First-principles data

1. trifluoroacetylacetone (enol) adsorbed on α-quartz SiO2(0001) with 9.7 geminal silanols per nm², molecular adsorption, coverage 0.70 nm⁻²: rev-vdW-DF2//r²SCAN+rVV10 (remark: the same calculation in r2SCAN+rVV10 missed its lab check) adsorption energy, negative when adsorption is favourable -0.55 eV
2. atomic Br adsorbed on Ru(0001), with a full layer of H in fcc hollows, coverage 0.99 per nm²: vdW-DF2 (remark: not checked against measurements; a bond of the surface opens) adsorption energy, negative when adsorption is favourable -1.85 eV, binding energy relative to ½ Br2 (negative = more stable than ½ Br2) -0.79 eV
3. XeF2/m-HfO2(-111), hydroxylated (terminal OH: 2.3 nm⁻², bridging OH: 2.3 nm⁻², H2O: 2.3 nm⁻²), molecular adsorption, coverage 0.76 nm⁻²: r²SCAN+rVV10 (remark: not checked against measurements; at best metastable, as a reacted form is lower in r2SCAN+rVV10) adsorption energy, negative when adsorption is favourable -0.59 eV
4. hexafluoroacetylacetone (enol) adsorbed on Ge(100)-(2×1), with one Cl on each dimer atom, coverage 0.78 per nm², intact: rev-vdW-DF2//r²SCAN+rVV10 (remark: not checked against measurements) adsorption energy, negative when adsorption is favourable -0.33 eV
5. SiCl4 on Si(111) terminated by one OH group per surface Si atom, molecular adsorption, coverage 0.87 nm⁻²: r²SCAN+rVV10 (remark: not checked against measurements; an idealized termination) adsorption energy, negative when adsorption is favourable -0.34 eV
6. Si2H6 adsorbed on Mo(110) with an Cl precoverage of 8.9 nm⁻², A = 1.12 nm²: r²SCAN+rVV10//rev-vdW-DF2 (remark: the same calculation in rev-vdW-DF2 missed its lab check on clean surfaces; an adsorbed state may be short-lived) surface binding energy of the adsorbate, E_b (negative if bound) -0.32 eV
7. TaBr5 on Si-terminated TaSi2(10-12): r²SCAN+rVV10//rev-vdW-DF2 (remark: the same calculation in rev-vdW-DF2 missed its lab check; some starts fell apart, so it may be short-lived) surface binding energy of the adsorbate, E_b (negative if bound) -2.22 eV, reaction energy of formation from solid tantalum, gaseous HBr and gaseous H2 -6.36 eV
8. NH3 adsorbed on β-Si3N4(10-10) with 4.5 NH2 and 4.5 NH per nm², coverage 0.76 per nm², intact: ωB97M-V//r²SCAN+rVV10 (remark: not checked against measurements) adsorption energy, negative when adsorption is favourable -0.38 eV
9. freestanding monolayer h-BN with adsorbed TiCl4, molecular adsorption, coverage 0.74 nm⁻²: HSE06-D3//r²SCAN+rVV10 (remark: not checked against measurements) adsorption energy, negative when adsorption is favourable -0.49 eV
10. WOCl4 adsorbed on fluorinated α-Al2O3(0001), with 15.3 bridging F per nm², coverage 0.73 per nm², intact: ωB97M-V//r²SCAN+rVV10 (remark: not checked against measurements) adsorption energy, negative when adsorption is favourable -0.51 eV
11. CH3 adsorbed on Al-terminated θ-CuAl2(001) precovered with 15.7 Al per nm², A = 1.46 nm²: rev-vdW-DF2 (remark: this method missed its lab check on clean surfaces) surface binding energy of the adsorbate, E_b (negative if bound) -2.37 eV, adsorption energy penalty vs. the clean surface (positive = weaker binding) -0.10 eV
12. CF3COOH on O-capped TiN(111), one full O layer on the next layer's N sites, molecular adsorption, coverage 1.08 nm⁻²: rev-vdW-DF2 (remark: not checked against measurements; an idealized termination; at best metastable, as a reacted form is lower in r2SCAN+rVV10) adsorption energy, negative when adsorption is favourable -0.34 eV
13. BF3 on θ-TaN(0001), clean Ta-terminated slab, molecular adsorption, coverage 1.12 nm⁻²: rev-vdW-DF2 (remark: the same calculation in r2SCAN+rVV10 missed its lab check; the surface is metastable, as it has a lower form) adsorption energy, negative when adsorption is favourable -1.24 eV
14. Mo(CO)6 adsorbed on the clean Cu(111) surface, molecular adsorption, coverage 1.14 nm⁻²: vdW-DF2 (remark: the same calculation in r2SCAN+rVV10 missed its lab check; at best metastable, as a reacted form is lower in r2SCAN+rVV10) adsorption energy, negative when adsorption is favourable -0.35 eV
15. AlMeCl2 adsorbed on bare anatase TiO2(101), molecular adsorption, coverage 0.86 nm⁻²: r²SCAN+rVV10 (remark: not checked against measurements; counts from the monomer, though the vapour can be largely dimers) adsorption energy, negative when adsorption is favourable -2.59 eV
16. N2O adsorbed on Rh(111) precovered with 6.0 Cl per nm², 1.01 nm² cell: r²SCAN+rVV10//rev-vdW-DF2 (remark: the same calculation in rev-vdW-DF2 missed its lab check on clean surfaces; the slab's lower magnetic state isn't used) surface binding energy of the adsorbate, E_b (negative if bound) -0.66 eV, adsorption energy penalty vs. the clean surface (positive = weaker binding) 0.13 eV
17. H2O on AlN(0001) where each top Al atom carries either NH2 (three in four) or NH3 (one in four), molecular adsorption, coverage 1.00 nm⁻²: r²SCAN+rVV10 (remark: not checked against measurements; the slab has an unscreened polarization field) adsorption energy, negative when adsorption is favourable -0.36 eV
18. bare m-ZrO2(-111) with adsorbed MoO2Cl2, molecular adsorption, coverage 0.75 nm⁻²: rev-vdW-DF2//r²SCAN+rVV10 (remark: not checked against measurements; at best metastable, as a reacted form is lower in r2SCAN+rVV10) adsorption energy, negative when adsorption is favourable -2.47 eV
19. HNMe2 adsorbed on fluorinated β-Ga2O3(010), with 2.9 terminal F and 8.7 bridging F per nm², molecular adsorption, coverage 0.73 nm⁻²: r²SCAN+rVV10 (remark: not checked against measurements; the surface is metastable, as it has a lower form) adsorption energy, negative when adsorption is favourable -2.31 eV
20. Al(N(CH3)2)2Cl adsorbed on a (100)-oriented, aluminum-terminated RuAl substrate: optB88-vdW//rev-vdW-DF2 (remark: the same calculation in rev-vdW-DF2 missed its lab check) surface binding energy of the adsorbate, E_b (negative if bound) -3.27 eV, formation energy E_f with respect to solid aluminum and gaseous CH4, NH3, HCl and H2 -1.40 eV
21. HBr adsorbed on Ir(111), with a quarter layer of O in fcc hollows (2×2), coverage 0.98 per nm², intact: r²SCAN+rVV10 (remark: not checked against measurements; at best metastable, as a reacted form is lower in r2SCAN+rVV10) adsorption energy, negative when adsorption is favourable -0.76 eV
22. XeF2 adsorbed on monolayer MoS2 (freestanding), molecular adsorption, coverage 0.72 nm⁻²: RPBE-D3//r²SCAN+rVV10 (remark: not checked against measurements) adsorption energy, negative when adsorption is favourable -0.25 eV
23. AlCl3 on GaN(10-10) (F on every top Ga, H on every top N, one each), molecular adsorption, coverage 1.01 nm⁻²: HSE06-D3//r²SCAN+rVV10 (remark: not checked against measurements; counts from the monomer, though the vapour can be largely dimers; at best metastable, as a reacted form is lower in r2SCAN+rVV10) adsorption energy, negative when adsorption is favourable -1.72 eV
24. trisilylamine adsorbed on Si0.5Ge0.5(100), with OH on each dimer's Si and H on its Ge, on alternate sides of the row, molecular adsorption, coverage 0.82 nm⁻²: RPBE-D3//r²SCAN+rVV10 (remark: not checked against measurements; one random arrangement of the alloy) adsorption energy, negative when adsorption is favourable -0.55 eV
25. Ti(NMe2)4 adsorbed on bare InP(110), molecular adsorption, coverage 0.68 nm⁻²: rev-vdW-DF2//r²SCAN+rVV10 (remark: the same calculation in r2SCAN+rVV10 missed its lab check) adsorption energy, negative when adsorption is favourable -1.20 eV